Si(111):F (one F atop each top-layer Si atom) at an added F coverage of 6.9 per nm², removal of one surface atom as SiF2(g), simulation cell with a 1.15 nm² cross-section parallel to the surface by r2SCAN+rVV10 (remark: not checked against measurements; a rebuilt layer, which a real surface needn't reach; an upper bound) -> minimum removal energy over the sites sampled, any ligands coming from the surface 2.24 eV
pristine (110) facet of Ta, ordered monolayer of the carboxylic acid C12H24O2 (R-COOH → RCOO* + ½ H2, R = undecyl), Γ = 3.72 molecules nm⁻², 2/cell by BEEF-vdW on rev-vdW-DF2 geometries (remark: not checked against measurements; a carboxylate has bent over, and binds through its carbon too) -> reaction energy per molecule relative to the uncoated surface and gas-phase molecules (negative = favorable) -3.63 eV
gas-phase reaction MoI4 + N2H4 → Mo(NH2NH)I3 + HI by PW6B95-D3(BJ)//ωB97X-D3(BJ) (remark: the same calculation in ωB97M-V missed its lab check on transition metals' reaction enthalpies) -> ΔrH(298 K) 8.3 kJ/mol
scission of surface-bound CCHCC into surface-bound CHC and C2 on Ir(100) by harmonic transition-state theory on RPBE//rev-vdW-DF2 -> decadic logarithm of the forward rate coefficient in s⁻¹ at 200 °C -1.8, decadic logarithm of the forward rate coefficient in s⁻¹ at 300 °C 0.9, decadic logarithm of the forward rate coefficient in s⁻¹ at 400 °C 2.8, log10 of the reverse rate constant in s⁻¹ at 300 °C, per site at unit coverages 1.0